Calculated properties

formula, symmetry, case, method, remark, result
Ge4Se3S, P-1, "Pt on Ge's site, an ordered alloy, on the 2i site with 1 S + 2 Se neighbours at a mean 2.53 Å", DD-RSH-CAM, "spin-orbit coupling matters here, and is left out; less sure for a partly filled d or f shell; a charge may not be stable", transition level ε(0/+1) measured from the VBM 0.10 eV; transition level ε(0/+1) measured down from the CBM 1.31 eV; transition level ε(-1/0) measured from the VBM 0.77 eV; transition level ε(-1/0) measured down from the CBM 0.64 eV; transition level ε(-2/-1) measured from the VBM 0.82 eV; transition level ε(-2/-1) measured down from the CBM 0.60 eV
ordered Hf₀.₅Zr₀.₅O₂, "P2₁, monoclinic", "point defect Kᵢ, ordered alloy", r2SCAN with HSE06 band edges + a polaron self-interaction correction, a lower state may be missing; the carriers may be the host's own; the host's gap may be too narrow; the carriers probably lie mostly on the host's atoms, transition level ε(0/+1) measured from the VBM 4.54 eV; transition level ε(0/+1) measured down from the CBM 1.17 eV
zinc oxide (ZnO), -, "F_O–Hᵢ center, net magnetization 1 μB (q = +1), 0 μB (q = 0)", DD-r2SCAN, one charge is never the lowest (negative U); the pair isn't bound at some charges, transition level ε(0/+1) measured from the VBM 1.57 eV; transition level ε(0/+1) measured down from the CBM 1.78 eV
Bi₃SbTe₆, "R3̄m, rhombohedral", "point defect As_Te, at the 6c lattice site of an ordered alloy, surrounded by 3 bismuth atoms averaging 3.07 Å from the site", DD-RSH-CAM + a hydrogenic model with r2SCAN's band mass, "spin-orbit coupling matters here, and is left out; this method missed its lab check", transition level ε(-1/0) measured from the VBM 0.00 eV; transition level ε(-1/0) measured down from the CBM 0.56 eV
orthorhombic YF₃, -, "point defect H_F, site 8d, coordination Y ×3, F ×8, d_avg = 2.55 Å", r2SCAN with HSE06 band edges, an unsure finite-size correction; the carriers may be the host's own; a charge may not be stable; the host's gap may be too narrow, transition level ε(-3/-2) measured from the VBM 9.61 eV; transition level ε(-3/-2) measured down from the CBM 0.65 eV; transition level ε(-4/-3) measured from the VBM 9.91 eV; transition level ε(-4/-3) measured down from the CBM 0.35 eV
m-HfO₂, -, "Nb_Hf–Y_Hf center, lowest-energy structure taken separately for each charge", DD-r2SCAN, its two charges lie on unlike sites or axes; not checked against measurements, "transition level ε(-1/0) measured from the VBM 4.42 eV; pressure dependence of the (0/-1) level above EV, d(ET − EV)/dP 20 meV/GPa; pressure derivative of the (0/-1) level depth below the conduction-band minimum -12 meV/GPa"
lead zirconium titanium oxide (Pb₂ZrTiO₆), "R3m, rhombohedral", point defect Mn_Zr, r2SCAN with HSE06 band edges, less sure for a partly filled d or f shell; the host's gap is unsure; this method missed its lab check, transition level ε(-1/0) measured from the VBM 1.97 eV; transition level ε(-1/0) measured down from the CBM 1.91 eV; transition level ε(-2/-1) measured from the VBM 2.21 eV; transition level ε(-2/-1) measured down from the CBM 1.66 eV
rhombohedral Bi2Te3, R-3m, interstitial Ni, r2SCAN+rVV10 with HSE06 band edges, "a lower state may be missing; spin-orbit coupling matters here, and is left out; less sure for a partly filled d or f shell; a charge may not be stable; this method missed its lab check", transition level ε(+1/+2) measured from the VBM 0.21 eV; transition level ε(+1/+2) measured down from the CBM 0.64 eV; transition level ε(0/+1) measured from the VBM 0.45 eV; transition level ε(0/+1) measured down from the CBM 0.40 eV
wurtzite GaN, P63mc, "Fe on Ga's site next to a vacancy of N, net spin 5 μB at charge +1 and 4 μB at charge 0", DFT-HSE06, -, transition level ε(0/+1) measured from the VBM 1.54 eV; transition level ε(0/+1) measured down from the CBM 1.67 eV
cubic diamond (C), -, "S_C–Hᵢ center, net magnetization 1 μB (q = 0), 0 μB (q = -1)", DD-r2SCAN, -, transition level ε(-1/0) measured from the VBM 5.44 eV; transition level ε(-1/0) measured down from the CBM 0.15 eV
self-trapped holes (a peroxide at charge +2) in amorphous In-Ga-Zn oxide (In:Ga:Zn = 2:1:3), -, avg. of sites at the VB top, DFT-r2SCAN, "a learned potential made the glass; not checked against measurements, and a related check on crystals missed", transition level ε(0/+2) measured from the VBM -0.14 eV
zircon-type ZrSiO₄, -, point defect Re_Si, DFT-HSE06, "spin-orbit coupling matters here, and is left out; less sure for a partly filled d or f shell; the host's gap may be too narrow", transition level ε(+2/+3) measured from the VBM 1.57 eV; transition level ε(+2/+3) measured down from the CBM 4.89 eV; transition level ε(+1/+2) measured from the VBM 2.48 eV; transition level ε(+1/+2) measured down from the CBM 3.98 eV; transition level ε(0/+1) measured from the VBM 3.73 eV; transition level ε(0/+1) measured down from the CBM 2.73 eV
Al₂MgO₄ spinel, -, point defect Pdᵢ, r2SCAN with HSE06 band edges, a lower state may be missing; less sure for a partly filled d or f shell; the host's gap may be too narrow, transition level ε(+1/+2) measured from the VBM 3.04 eV; transition level ε(+1/+2) measured down from the CBM 4.14 eV; transition level ε(0/+1) measured from the VBM 4.03 eV; transition level ε(0/+1) measured down from the CBM 3.16 eV; transition level ε(-2/0) measured from the VBM 6.42 eV; transition level ε(-2/0) measured down from the CBM 0.77 eV
Rh interstitial in a-AlN, -, "lowest-energy site per supercell, averaged over supercells", DD-PBE0 on r2SCAN geometries, not checked against measurements; a learned potential made the glass; charge or spin leaves the guest in some cells, transition level ε(+1/+2) measured from the VBM 0.92 eV
macedonite (TiPbO₃), -, point defect Ir_Pb, G0W0 from r2SCAN + r2SCAN relaxation energies, "spin-orbit coupling matters here, and is left out; less sure for a partly filled d or f shell; the host's gap is unsure; not converged with the cell's size; not checked against measurements", transition level ε(-1/0) measured from the VBM 1.49 eV
Rh interstitial in a-La₂Si₂O₇, -, "lowest-energy site per supercell, averaged over supercells", DFT-r2SCAN, not checked against measurements; a learned potential made the glass, transition level ε(+2/+3) measured from the VBM 1.28 eV; transition level ε(+1/+2) measured from the VBM 1.76 eV; transition level ε(0/+1) measured from the VBM 2.82 eV; transition level ε(-1/0) measured from the VBM 3.14 eV